First-principles data

At the PBEsol (partly with r2SCAN force constants) + T-matrix and Boltzmann transport level, C at the O position in beta-gallium sesquioxide (C2/m) (threefold (two tetrahedral Ga neighbors) O site, charge -1, 1 unpaired electron, no free-carrier scattering, averaged over directions) (remark: the same calculation in r2SCAN missed its lab check on dopants that give free carriers; the defect's scattering is probably a little low; leaves out scattering by the defect's spin or reorientation) shows a threshold defect concentration (lowering the lattice thermal conductivity at 300 K by 10%) of 2e+20 cm⁻³.
According to HSE06 (partly with r2SCAN force constants) + T-matrix and Boltzmann transport, Cl at the P position in indium monophosphide (neutral, Cl relaxed off the site, like an interstitial beside a vacancy) (remark: the same calculation in r2SCAN missed its lab check; rough, as an atom is too loosely held to be harmonic) has a threshold defect concentration (lowering the lattice thermal conductivity at 300 K by 10%) of 4.3e+17 cm⁻³ and a threshold defect concentration (lowering the lattice thermal conductivity at 300 K by 50%) of 9.5e+18 cm⁻³.